First-principles data

When SrAu2P4 in Fddd, No. 70 (600 K) is calculated with DFT-r2SCAN, the frequency at 50% cumulative lattice thermal conductivity for 100 nm grains is 91 cm^-1 and the frequency at 90% cumulative lattice thermal conductivity for 100 nm grains is 228 cm^-1.